Computed values

Formula & Case & Functional & Remark & Energy relative to the polar orthorhombic Pca2_1 film [meV per formula unit] \\
\hline
Ti-doped m-ZrO$_2$ (P21/c), 6.25 cat% Ti & coherent with the (001) plane of the polar phase at 0% biaxial strain, in its own most stable orientation, one SQS supercell (Zr$_{30}$Ti$_2$O$_{64}$) & DFT (PBEsol) & not checked against measurements & -49.7 \\
polar orthorhombic (Pca21) HfO$_2$ & in-plane cell vectors of the polar phase's (011) plane scaled by -3% biaxial strain, own orientation of lowest energy & DFT (r2SCAN) & not checked against measurements & 0.0 \\
antipolar orthorhombic (Pbca) ZrO2 with Y on 6.25% of the cation sites and compensating vacancies on 1.56% of the O sites & clamped to the polar phase's (111) plane at -3% biaxial strain, in its own lowest orientation, one quasi-random Zr30Y2O63 cell & HSE06 on r2SCAN+rVV10 geometries & not checked against measurements & -2.5 \\